HfSe2, two-dimensional structure, +1.6% biaxial strain in its plane
functional: PBE
CBM depth below vacuum: 5.04 eV